Simulation summary

r2SCAN run on rhombohedral NaTeO3 (R3, rhombohedral) finished: formation enthalpy = -1.3 eV per atom
r2SCAN run on hexagonal LaHTe (P-6m2, hexagonal) finished: total magnetic moment per atom = 0.0 μB/atom